Computed values

HSE06 on r2SCAN+rVV10 geometries gives Si-doped tetragonal ZrO2 (P42/nmc) with 6.25% of the cation sites substituted (clamped to the polar phase's (111) plane at +2% biaxial strain, in its own lowest orientation, one quasi-random Zr30Si2O64 cell) (remark: the same calculation in r2SCAN+rVV10 missed its lab check; the tetragonal cell is distorted, and is tetragonal only on average) a relative energy ΔE (vs. monoclinic film) of -50.3 meV per formula unit.
LDA gives Al-doped antipolar orthorhombic Pbca Hf0.5Zr0.5O2 with 6.25% Al on the cation sites and 1.56% charge-compensating O vacancies on the O sites (clamped to the polar phase's (001) plane at +3% biaxial strain, in its own lowest orientation, one quasi-random Hf15Zr15Al2O63 cell) (remark: not checked against measurements) a relative energy ΔE (vs. monoclinic film) of 87.3 meV per formula unit.
r²SCAN predicts that Ge-doped antipolar orthorhombic Pbca ZrO2 with 6.25% of the cation sites occupied by Ge (clamped to the polar phase's (001) plane at +3% biaxial strain, in its own lowest orientation, one quasi-random Zr30Ge2O64 cell) (remark: not checked against measurements) has a relative energy ΔE (vs. monoclinic film) of 140.1 meV per formula unit.
r2SCAN+rVV10 predicts that Ti-doped antipolar orthorhombic Pbca HfO2 with 6.25% of the cation sites occupied by Ti (clamped to the polar phase's (001) plane at +3% biaxial strain, in its own lowest orientation, one quasi-random Hf30Ti2O64 cell) (remark: not checked against measurements) has a relative energy ΔE (vs. monoclinic film) of 90.0 meV per formula unit.
LDA predicts that Si-doped antipolar orthorhombic Pbca Hf0.5Zr0.5O2 with 6.25% of the cation sites occupied by Si (clamped to the polar phase's (111) plane at +2% biaxial strain, in its own lowest orientation, one quasi-random Hf15Zr15Si2O64 cell) (remark: not checked against measurements) has a relative energy ΔE (vs. monoclinic film) of 39.3 meV per formula unit.
HSE06 on r2SCAN+rVV10 geometries predicts that Ge-doped tetragonal Hf0.5Zr0.5O2 (P42/nmc) with 6.25% of the cation sites substituted (clamped to the polar phase's (111) plane at +3% biaxial strain, in its own lowest orientation, one quasi-random Hf15Zr15Ge2O64 cell) (remark: the same calculation in r2SCAN+rVV10 missed its lab check; the tetragonal cell is distorted, and is tetragonal only on average) has a relative energy ΔE (vs. monoclinic film) of 3.6 meV per formula unit.
r2SCAN+rVV10 predicts that P42/nmc tetragonal HfO2, Al on 6.25% of cation sites, compensating O vacancies on 1.56% of O sites (clamped to the polar phase's (001) plane at +3% biaxial strain, in its own lowest orientation, one quasi-random Hf30Al2O63 cell) (remark: this method missed its lab check; the tetragonal cell is distorted, and is tetragonal only on average) has a relative energy ΔE (vs. monoclinic film) of 112.0 meV per formula unit.
GGA-PBEsol predicts that Gd-doped antipolar orthorhombic Pbca ZrO2 with 6.25% Gd on the cation sites and 1.56% charge-compensating O vacancies on the O sites (clamped to the polar phase's (111) plane at +3% biaxial strain, in its own lowest orientation, one quasi-random Zr30Gd2O63 cell) (remark: not checked against measurements) has a relative energy ΔE (vs. monoclinic film) of 34.5 meV per formula unit.
r²SCAN predicts that tetragonal (P42/nmc) Hf0.5Zr0.5O2 with Ga on 6.25% of the cation sites and compensating vacancies on 1.56% of the O sites (clamped to the polar phase's (111) plane at -2% biaxial strain, in its own lowest orientation, one quasi-random Hf15Zr15Ga2O63 cell) (remark: the same calculation in r2SCAN+rVV10 missed its lab check; the monoclinic phase is strongly distorted; the tetragonal cell is distorted, and is tetragonal only on average) has a relative energy ΔE (vs. monoclinic film) of -8.1 meV per formula unit.
HSE06 on r2SCAN+rVV10 geometries predicts that Pca2₁ ZrO2 with 6.25% Al on cation sites, compensated by vacancies on 1.56% of O sites (clamped to the polar phase's (001) plane at +3% biaxial strain, in its own lowest orientation, one quasi-random Zr30Al2O63 cell) (remark: not checked against measurements) has a relative energy ΔE (vs. monoclinic film) of 91.8 meV per formula unit.
r²SCAN predicts that Si-doped tetragonal HfO2 (P42/nmc) with 6.25% of the cation sites substituted (clamped to the polar phase's (111) plane at -3% biaxial strain, in its own lowest orientation, one quasi-random Hf30Si2O64 cell) (remark: the same calculation in r2SCAN+rVV10 missed its lab check; the monoclinic phase is strongly distorted; the tetragonal cell is distorted, and is tetragonal only on average) has a relative energy ΔE (vs. monoclinic film) of -26.4 meV per formula unit.